Calculated properties

* iPrOH adsorbed on hydroxylated monoclinic ZrO2(-111), with 4.5 bridging OH per nm², not dissociated, surface concentration 0.75E14 cm-2: r²SCAN+rVV10 (remark: a bond of the surface opens) net charge of the adsorbed species by Bader partitioning 0.00 e, vacuum level shift upon adsorption -0.26 eV
* SiO2 (amorphous, 4.1 surface OH per nm²), N atom (in a molecule with no bond to the surface; bonded to 2 C; accepting an H bond from O) of intact adsorbed pyridine, adsorption density 0.69 nm⁻²: r²SCAN ΔSCF on r²SCAN+rVV10 geometries (remark: its lab check passed, but had no case like this; one small patch, and a learned potential made the glass; the surface is metastable, as it has a lower form) E_B(N 1s) (adsorbate-free surface E_vac = 0, calibrated to one experimental line) 404.99 eV
* dissociation of adsorbed SiHF3 into adsorbed SiF3 and adsorbed H on the Ru/Si-terminated (110) surface of CsCl-type RuSi: rev-vdW-DF2 (remark: not checked against measurements; a pose with a barely broken bond is lower) ΔE_rxn (species adsorbed separately) -0.96 eV
* zinc blende Si0.5Ge0.5 (space group F-43m), silicon-site copper, an ordered alloy, charge -2, spin 1/2, about Cs symmetry, nucleus: Si with 4 Ge at 2.41 Å, 5.88 Å from the atom with the most spin, mean of 2 alike: PBEsol on HSE06 geometries (remark: the isotropic part lacks core polarization) Fermi-contact hyperfine coupling a for silicon-29 -23.1 MHz, anisotropic ²⁹Si hyperfine constant b (A∥ = a + 2b) -3.97 MHz